Fr2MnI2Cl4 [I4/mmm], +1% biaxial strain in the (001) plane by r²SCAN => lowest zone-center optical phonon frequency (negative if imaginary) 31.81 cm-1
AgCaClS [R-3m, rhombohedral] by PET-OMat-S+D3(BJ) (machine-learned potential) => lowest zone-center optical phonon frequency (negative if imaginary) 51.62 cm-1
Si7Sn5 [P3m1, trigonal] by r²SCAN => lowest zone-center optical phonon frequency (negative if imaginary) 32.99 cm-1, mean phonon thermal conductivity κ_ph at a temperature of 300 K 17.06 W/m-K, lattice contribution to the thermal conductivity normal to the c axis at room temperature 22.10 W/m-K
Ge3SiSn2 [Cm, monoclinic] by PET-OMAD-S (machine-learned potential) => lowest zone-center optical phonon frequency (negative if imaginary) 54.79 cm-1, mean phonon thermal conductivity κ_ph at a temperature of 300 K 14.40 W/m-K, average κ_L at room temperature (isotopically pure) 15.44 W/m-K
CdSn4S5 [R-3m] by PBEsol (remark: doubtful: differences from other cells or methods may come from unequal k-meshes, smearings or other settings) => lowest zone-center optical phonon frequency (negative if imaginary) 42.46 cm-1
B3 beryllium selenide, +1.5% shear strain between [001] and [110] by PBEsol => lowest zone-center optical phonon frequency (negative if imaginary) 505.6 cm-1, mean phonon thermal conductivity κ_ph at a temperature of 300 K 110.1 W/m-K, average κ_L at room temperature (isotopically pure) 264.9 W/m-K
MgMoSe4 [C2/c, monoclinic], -3% biaxial strain in the (010) plane by rVV10 => lowest zone-center optical phonon frequency (negative if imaginary) -43.98 cm-1
CuPN2 [I-42d], -2.4% biaxial strain in the (110) plane, other dimensions held by r²SCAN => lowest zone-center optical phonon frequency (negative if imaginary) 118.6 cm-1, mean electronic dielectric constant ε_∞ 6.050, directionally averaged long-wavelength refractive index 2.460